Task: estimate the PBE0-D3(BJ)//ωB97X-D3(BJ) result for the TiH2Cl⁻ + H dissociation channel of electron attachment to an isolated TiH3Cl molecule (remark: not checked against measurements).
Answer: thermochemical threshold energy at 0 K 0.60 eV